According to SOGGA, a nanosheet of Cu2Bi2O2SSe (P4mm) (number of layers: 2) (remark: doubtful) has a work function of 5.97 eV. At the mBEEF level, TiCo8 (C2/m) (remark: doubtful) shows a density of states within about 0.4 eV of the Fermi level of 0.625 states/eV per atom, a spin polarisation near the Fermi level of -55.46 % and a largest spin moment on one atom of 1.688 μB.